DFT results

| compound | symmetry | case | observed | method | remark | result |
|---|---|---|---|---|---|---|
| NiCr2O4 (nickel(II) chromite) | #109 | neutral missing Cr atom, at the Cr-rich extreme | - | DFT-r2SCAN | - | ΔE_f 5.81 eV |
| La2S3 | Pnma | - | density 5 g/cm³ (orthorhombic); La2S3 (phase not stated): cohesive energy 6.04 eV per atom (heats of formation) | r2SCAN+rVV10 | - | theoretical density 4.98 g cm⁻³; decomposition energy (negative if stable) -77 meV atom⁻¹; cohesive energy 6.08 eV per atom |
| CsNaTe(001) surface | #129 | - | - | the study of adsorption in HSE06 (starting from r2SCAN+rVV10's structures) | - | ΔE_H* (HSE06) 1.70 eV |
| Bi31MnO32Se16 | #99 | - | - | DFT-r2SCAN | the magnetic order is undecided | maximum atomic magnetic moment μ_max 3.16 μ_B; saturation magnetization 0.03 T; energy of the lowest non-ferromagnetic order relative to the ferromagnetic state 0.0 meV per magnetic atom |
| Ca7Pd8SnTe8O48 | #2 | - | - | r2SCANh | - | magnetization M 0.00 μ_B/atom |
| In2Si2O7 | C2/m | - | - | DFT-r2SCAN | - | separation between the STH level and the top of the valence band 2.24 eV; self-trapping energy E_ST of a hole 0.914 eV |
| Ni2Pd | #141 | - | - | DFT-r2SCAN | - | B_0 192 GPa |
| BaSr7Cr8O32 | #1 | - | - | DFT-r2SCAN | - | shear modulus G 28 GPa; Young's modulus E 72 GPa |
| pyrochlore lanthanum stannate | - | - | optical gap 3.93 eV (cubic, hydrothermal powder, 13 nm crystallites, from absorption edge, UV-vis diffuse reflectance), band gap 4.5 eV (pyrochlore) | r2SCANh | - | calculated E_g^dir 4.41 eV; calculated E_gap with SO coupling 4.40 eV; theoretical density 6.80 g cm⁻³; decomposition energy (negative if stable) -121 meV atom⁻¹ |
| Hg2In2S(01-18) surface | #166 | - | - | r2SCAN+rVV10 | - | work function 4.10 eV |
| Zn16O15Te | #8 | - | - | B3LYP | - | magnetization M 0.00 μ_B/atom |
| HfTeSe | #11 | neutral missing Se atom | - | r2SCAN+rVV10 | - | net moment change per monovacancy (ΔM_vac) 0.00 μ_B |